Computed values

With r2SCAN with semicore states, we obtain for an O atom (bonded to 2 In and 1 Ga at 1.86 to 2.10 Å) in amorphous In-Ga-Zn oxide (In:Ga:Zn = 4:1:1) (defect-free, quenched sample 3) (remark: such values missed their lab check; a learned potential made the glass) a quadrupole coupling C_Q of ¹⁷O of 4.55 MHz.

With LAK on r2SCAN geometries, we obtain for an O atom (bonded to 1 In, 1 Ga and 2 Zn; 2.82 Å from the defect) at an O vacancy holding two H (charge 0; as two H on metals; the missing O was bonded to 2 In and 2 Zn; nearest metals Zn at 1.8 Å, In at 2.2 Å, In at 2.4 Å, Zn at 3.0 Å and Ga at 3.4 Å) in non-crystalline In–Ga–Zn oxide with [In]:[Ga]:[Zn] = 1:1:2 (remark: such values missed their lab check; a learned potential made the glass) a quadrupole coupling C_Q of ¹⁷O of -3.07 MHz.

Calculations on an O atom (bonded to 1 In, 1 Ga and 1 Zn; 3.60 Å from the defect) at an O vacancy holding one H (charge +1; as H on metal; the missing O was bonded to 1 In, 1 Ga and 1 Zn; nearest metals Zn at 1.9 Å, Ga at 2.0 Å, In at 2.2 Å, Ga at 2.6 Å and Ga at 2.9 Å) in amorphous InGaZnO4 with LAK on r2SCAN geometries (remark: such values missed their lab check; a learned potential made the glass) yield a quadrupole coupling C_Q of ¹⁷O of 3.71 MHz.

With r2SCAN, we obtain for an O atom (bonded to 2 In and 1 Ga; 3.36 Å from the defect) at interstitial H (charge -1; as H on metal; nearest metals In at 2.0 Å, Ga at 2.1 Å, In at 2.2 Å, Ga at 2.6 Å and Ga at 3.0 Å) in non-crystalline In–Ga–Zn oxide with [In]:[Ga]:[Zn] = 2:2:1 (remark: such values missed their lab check; a learned potential made the glass; usually not the lowest form at this charge) a quadrupole coupling C_Q of ¹⁷O of 4.47 MHz and a field-gradient asymmetry η of 0.67.

With LAK on r2SCAN geometries, we obtain for an O atom (bonded to 1 In and 3 Zn; to 2 In and 2 Zn without the defect; 2.40 Å from the defect) at an O vacancy holding one H (charge +1; as H on metal; the missing O was bonded to 1 In and 3 Zn; nearest metals In at 1.9 Å, Zn at 2.0 Å, Zn at 2.0 Å, Zn at 2.3 Å and Zn at 3.4 Å) in amorphous oxide of In and Zn in the atomic ratio 1:3 (remark: such values missed their lab check; a learned potential made the glass; includes a lasting rearrangement of the glass) a quadrupole coupling C_Q of ¹⁷O of -1.26 MHz.

Calculations on an O atom (bonded to 1 In and 2 Ga at 1.82 to 2.18 Å) in amorphous In-Ga oxide (In:Ga = 1:2) (defect-free, quenched sample 1) with HSE06 on r2SCAN geometries (remark: such values missed their lab check; a learned potential made the glass) yield a quadrupole coupling C_Q of ¹⁷O of 4.62 MHz.

With HSE06 on r2SCAN geometries, we obtain for an O atom (bonded to 1 In, 1 Ga and 2 Zn; 2.59 Å from the defect) at interstitial H (charge -1; as H on metal; nearest metals Zn at 1.7 Å, In at 2.0 Å, Ga at 2.5 Å, Zn at 3.0 Å and In at 3.1 Å) in non-crystalline In–Ga–Zn oxide with [In]:[Ga]:[Zn] = 4:2:3 (remark: such values missed their lab check; a learned potential made the glass; usually not the lowest form at this charge; includes a lasting rearrangement of the glass) a quadrupole coupling C_Q of ¹⁷O of -1.85 MHz.

Calculations on an O atom (bonded to 3 In and 1 Zn; 2.67 Å from the defect) at an O vacancy (charge +2; the missing O was bonded to 3 In and 1 Zn; nearest metals Zn at 1.9 Å, In at 2.1 Å, In at 2.4 Å, In at 2.9 Å and In at 3.3 Å) in amorphous oxide of In and Zn in the atomic ratio 2:1 with HSE06 on r2SCAN geometries (remark: such values missed their lab check; a learned potential made the glass; includes a lasting rearrangement of the glass) yield a quadrupole coupling C_Q of ¹⁷O of -2.02 MHz.

Calculations on an O atom (bonded to 3 In and 1 Zn; 3.22 Å from the defect) at an O vacancy (charge 0; the missing O was bonded to 3 In and 1 Zn; nearest metals In at 1.2 Å, Zn at 2.1 Å, In at 2.3 Å, In at 3.1 Å and In at 3.2 Å) in amorphous oxide of In and Zn in the atomic ratio 1:2 with HSE06 on r2SCAN geometries (remark: such values missed their lab check; a learned potential made the glass; the structure isn't a minimum in HSE06; the sign means little, as η is near 1) yield a quadrupole coupling C_Q of ¹⁷O of -1.64 MHz.

With LAK on r2SCAN geometries, we obtain for an O atom (bonded to 2 In and 2 Zn at 1.97 to 2.21 Å) in amorphous In-Ga-Zn oxide (In:Ga:Zn = 3:1:2) (defect-free, quenched sample 4) (remark: such values missed their lab check; a learned potential made the glass) a quadrupole coupling C_Q of ¹⁷O of -1.85 MHz.

Calculations on an O atom (bonded to 3 In and 1 Ga at 1.89 to 2.33 Å) in non-crystalline In–Ga–Zn oxide with [In]:[Ga]:[Zn] = 10:1:1 (quenched, defect-free, sample ID 3) with LAK on r2SCAN geometries (remark: such values missed their lab check; a learned potential made the glass) yield a quadrupole coupling C_Q of ¹⁷O of 3.71 MHz.

Calculations on an O atom (bonded to 1 In and 2 Ga; 1.72 Å from the defect) at an O vacancy (charge +2; the missing O was bonded to 1 In and 2 Ga; nearest metals Ga at 1.9 Å, In at 2.5 Å, Ga at 2.7 Å, In at 3.4 Å and Ga at 3.5 Å) in amorphous In-Ga oxide (In:Ga = 1:1) with HSE06 on r2SCAN geometries (remark: such values missed their lab check; a learned potential made the glass; includes a lasting rearrangement of the glass) yield a quadrupole coupling C_Q of ¹⁷O of 5.49 MHz.

Calculations on an O atom (bonded to 1 In, 1 Ga and 2 Zn at 1.79 to 2.26 Å) in non-crystalline In–Ga–Zn oxide with [In]:[Ga]:[Zn] = 3:2:1 (quenched, defect-free, sample ID 1) with r2SCAN with semicore states (remark: such values missed their lab check; a learned potential made the glass; the sign means little, as η is near 1) yield a quadrupole coupling C_Q of ¹⁷O of -2.50 MHz.

With LAK on r2SCAN geometries, we obtain for an O atom (bonded to 2 In and 2 Zn; 2.43 Å from the defect) at interstitial H (charge +1; as a hydroxyl; nearest metals Zn at 2.5 Å, In at 2.7 Å, In at 2.7 Å, In at 2.7 Å and Zn at 2.9 Å) in amorphous In-Ga-Zn oxide (In:Ga:Zn = 2:1:3) (remark: such values missed their lab check; a learned potential made the glass; includes a lasting rearrangement of the glass) a quadrupole coupling C_Q of ¹⁷O of 2.57 MHz.

With HSE06 on r2SCAN geometries, we obtain for an O atom (bonded to 2 In and 1 Ga; to 2 In and 2 Ga without the defect; 2.58 Å from the defect) at an O vacancy holding one H (charge -1; as H on metal; the missing O was bonded to 1 In, 1 Ga and 2 Zn; nearest metals Ga at 1.5 Å, In at 1.9 Å, Zn at 2.2 Å, In at 3.0 Å and In at 3.6 Å) in non-crystalline In–Ga–Zn oxide with [In]:[Ga]:[Zn] = 2:1:2 (remark: such values missed their lab check; a learned potential made the glass; metals trap two of the electrons, and in HSE06 such forms are almost never as stable as charge +1) a quadrupole coupling C_Q of ¹⁷O of 4.63 MHz.

With r2SCAN, we obtain for an O atom (bonded to 3 In and 1 Zn; 3.36 Å from the defect) at an O vacancy (charge +2; the missing O was bonded to 1 In, 1 Ga and 1 Zn; nearest metals In at 2.4 Å, Zn at 2.4 Å, Ga at 3.2 Å, Ga at 3.3 Å and In at 3.4 Å) in non-crystalline In–Ga–Zn oxide with [In]:[Ga]:[Zn] = 1:3:2 (remark: such values missed their lab check; a learned potential made the glass; includes a lasting rearrangement of the glass) a quadrupole coupling C_Q of ¹⁷O of -3.38 MHz and a field-gradient asymmetry η of 0.58.